- Ag2CaGe2 (I4/mmm, No. 139), (001) in-plane biaxial strain of +4.5%: PET-OMAD-S (machine-learned potential) energy relative to the unstrained cell 20.00 meV/atom, mean in-plane stress, positive in tension 3.464 GPa
- GaInSe3TeZn (P1, No. 1), uniaxial strain ∥ [100]: +1.2%: PET-OMAD-S (machine-learned potential) energy relative to the unstrained cell 0.378 meV/atom, uniaxial stress, positive in tension 0.383 GPa
- Au8InPd2Sn (P-1, No. 2), (001) in-plane biaxial strain of -0.75%: PET-OMat-S (machine-learned potential) energy relative to the unstrained cell 0.533 meV/atom, mean in-plane stress, positive in tension -0.610 GPa
- plattnerite (O2Pb), (110) in-plane biaxial strain of +0.5%: DFT-PBEsol energy relative to the unstrained cell 0.730 meV/atom, mean in-plane stress, positive in tension 1.747 GPa
- OZn (F-43m, No. 216), +2.25% shear deformation between [110] and [001]: PBEsol+U energy relative to the unstrained cell 1.196 meV/atom, shear stress 1.455 GPa
- ordered NbSe0.5S0.5 (Cm, No. 8), (001) in-plane biaxial strain of -1%: PET-MAD-S 1.6 (machine-learned potential) energy relative to the unstrained cell 2.777 meV/atom, mean in-plane stress, positive in tension -2.587 GPa
- Pt2SnY (P63/mmc, No. 194), uniaxial strain ∥ [1-100]: -3%: PET-OMAD-S (machine-learned potential) energy relative to the unstrained cell 7.894 meV/atom, uniaxial stress, positive in tension -4.279 GPa
- AlAs2In5P4 (P3m1, No. 156), (11-20) plane strained biaxially by +3%, remaining dimensions unchanged: DFT (r2SCAN) energy relative to the unstrained cell 21.89 meV/atom, mean in-plane stress, positive in tension 4.258 GPa
- AlCo7 (Fm-3m, No. 225), (001) in-plane biaxial strain of +0.8%: SevenNet-l3i5 (machine-learned potential) energy relative to the unstrained cell 0.513 meV/atom, mean in-plane stress, positive in tension 0.904 GPa
- As2BaZn2 (P-3m1, No. 164), (0001) in-plane biaxial strain of +1%: PET-OMAD-S (machine-learned potential) energy relative to the unstrained cell 1.484 meV/atom, mean in-plane stress, positive in tension 1.000 GPa
- 2H-Te2W, [11-20] axis strained by +1.5%, remaining dimensions unchanged: vdW-DF-C09 energy relative to the unstrained cell 2.893 meV/atom, uniaxial stress, positive in tension 2.163 GPa
- eta-AuSn4 (Ccce), +2.4% uniaxial strain along [100]: SevenNet-l3i5 (machine-learned potential) energy relative to the unstrained cell 1.027 meV/atom, uniaxial stress, positive in tension 0.521 GPa